Calculated properties

Ca4 Se5 Y1 in I4/mmm, tetragonal by G₀W₀@r²SCAN => lifetime of electrons at 2 eV by G0W0 4.0 fs, inelastic mean free path of electrons at 2 eV by G0W0 1.9 nm, inelastic mean free path of electrons at 5 eV by G0W0 0.93 nm
Mg2Cd3Se5 in I-4m2 by Boltzmann equation in r²SCAN => share of the lattice thermal conductivity that is tunnelling between modes at 300 K by the Boltzmann equation in r2SCAN 1.82 %, ratio of the best direction's lattice thermal conductivity to the worst's at 300 K by the Boltzmann equation in r2SCAN 1.39, lattice thermal conductivity in its worst direction at 300 K by the Boltzmann equation in r2SCAN 4.33 W/(m K), mean width of the phonons, as a share of their frequency, at 300 K by the Boltzmann equation in r2SCAN 1.39 %, mean lattice thermal conductivity in r2SCAN at 300 K 5.46 W/(m K)
SrNdAlO4 in I4mm, (101) surface by r2SCAN meta-GGA => surface energy 1.56 J/m²
(331) Ga1 Rh2 Ta1 surface in Fm-3m, cubic by GGA-PBEsol => work function 4.84 eV
O2 Se1 Y2 in P-3m1, trigonal, temperature: 300, mass of: Y, mass: 232.0 by Boltzmann equation in r²SCAN, with Y's mass set to 232 => share of the lattice thermal conductivity that is tunnelling between modes at 300 K by the Boltzmann equation in r2SCAN, with one element's mass changed 0.60 %, share of the heat-carrying phonons' scattering that is by four-phonon collisions at 300 K by the Boltzmann equation in r2SCAN, with one element's mass changed 6.0 %, free path beyond which half of the heat is carried at 300 K by the Boltzmann equation in r2SCAN, with one element's mass changed 40.4 nm, lattice thermal conductivity along a at 300 K by the Boltzmann equation in r2SCAN, with one element's mass changed 14.38 W/(m K), lattice thermal conductivity along b at 300 K by the Boltzmann equation in r2SCAN, with one element's mass changed 14.38 W/(m K), lattice thermal conductivity along c at 300 K by the Boltzmann equation in r2SCAN, with one element's mass changed 9.11 W/(m K)
Hg1 Pt4 Sc5 in P4/mmm, tetragonal by r2SCAN meta-GGA => density 10.86 g/cm³, energy above competing phases 12 meV/atom, cohesive energy 5.48 eV/atom, states at Fermi level 0.59 per eV per atom
K2Mg6Pb3 in P-62m by r2SCAN meta-GGA => volume 30.7 Å³ per atom
N5 Sr5 Ta1 in Pbcm, orthorhombic by r2SCAN meta-GGA => volume 19.1 Å³ per atom
HfBi in Cmcm by r²SCAN, from the optical spectrum => plasma energy of the free electrons 2.52 eV
Re1 Ru1 in P-6m2, hexagonal by r2SCAN meta-GGA => bulk modulus 370 GPa
I3 La4 Sb2 in P-3m1, trigonal by r²SCAN+rVV10 => volume 37.2 Å³ per atom
ordered CdTe0.25S0.75 in R3m, rhombohedral by HSE06 hybrid DFT => magnetic moment 0.00 μB per atom
Ca1 Cu6 Ge2 in P4/mmm, tetragonal by GGA-PBEsol => calculated band gap 0.00 eV
Cd1 Cr2 Te4 in Fd-3m, cubic by r2SCAN meta-GGA => bulk modulus 54 GPa
Tl5Bi in C2/m by r²SCAN+rVV10 => magnetic moment 0.00 μB per atom
(210) Mg1 Ru2 Sb1 surface in Fm-3m, cubic by r2SCAN meta-GGA => work function 4.05 eV
Ge1 La1 Se3 in P2_1/c, monoclinic by HSE06 hybrid DFT => calculated band gap 2.26 eV
Fe3 H1 Ni1 in Pm-3m, cubic by r2SCAN meta-GGA => density 7.86 g/cm³, energy above competing phases 80 meV/atom, cohesive energy 4.17 eV/atom, states at Fermi level 0.69 per eV per atom
(130) F7 Lu2 Na1 surface in Cmm2, orthorhombic by r2SCAN meta-GGA => surface energy 0.56 J/m²
ferroelectric orthorhombic HfO2 by G₀W₀@r²SCAN => complexity factor of the holes by G0W0 1.4, hole mass by G0W0, in the lightest direction 1.13 mₑ, hole mass by G0W0, in the heaviest direction 6.79 mₑ, assured complexity factor of the holes by G0W0 1.4, assured density-of-states mass of the holes by G0W0 2.66 mₑ
Pr2PdSi3 in P6/mmm by r²SCAN, with independent particles => film's extinction coefficient k at 248 nm 2.19, film's refractive index n at 248 nm 1.95
N6 Sm1 Ti4 in C2/m, monoclinic, double counting: following, bands: r2scan, kelvin: 600, wavelength: 633 by r²SCAN+DMFT at 600 K with no U on the anions, paramagnetic, from the conductivity under 0.5 eV => plasma energy of the conductivity under 0.5 eV by DMFT 3.08 eV
zircon ScVO4, temperature: 300, grain: 20 by Boltzmann equation in PET-MAD, on a structure that the potential relaxed and DFT didn't => mean lattice thermal conductivity in grains of 20 nm at 300 K by the Boltzmann equation in a learned potential 3.08 W/(m K)
Nb3Se2 in I4/mmm by r²SCAN+rVV10, quasi-harmonic to first order => mean linear thermal expansion at 300 K by r2SCAN 8.26 10⁻⁶/K, mean linear thermal expansion from 300 to 1000 K by r2SCAN 8.4 10⁻⁶/K, mean Grüneisen parameter at 300 K by r2SCAN 0.63, thermal pressure coefficient at 300 K by r2SCAN 1.26 MPa/K, thermal expansion along a at 300 K by r2SCAN 9.0 10⁻⁶/K, thermal expansion along b at 300 K by r2SCAN 9.0 10⁻⁶/K